{"formula": "SrLaGaO4 (strontium lanthanum gallate)", "sg": "I4mm", "case": "ε_biax = -0.75% in the (110) plane", "xc": "DFT (PBEsol)", "energy relative to the unstrained structure [meV atom⁻¹]": 1.519, "average in-plane stress (σxx + σyy)/2 (tensile > 0) [GPa]": -2.180}
{"formula": "Cd2SSe", "sg": "P-4m2", "case": "(001)-plane biaxial strain: +3%, cell clamped out of plane", "xc": "WC", "computed min. direct gap [eV]": 0.520}
{"formula": "ZrTiN2", "sg": "P-6m2", "xc": "DFT (PBEsol)", "remark": "doubtful", "average Fermi velocity [10⁵ m/s]": 4.302}
{"formula": "LiAu2Sb2", "sg": "I4/mmm", "xc": "DFT (PBE)", "theoretical density [g cm⁻³]": 8.328, "mean nearest-neighbour distance [angstrom]": 2.952, "a [angstrom]": 4.625, "unit-cell parameter c [angstrom]": 12.01, "mean first-shell distance ⟨R⟩ for the Sb site [angstrom]": 2.799}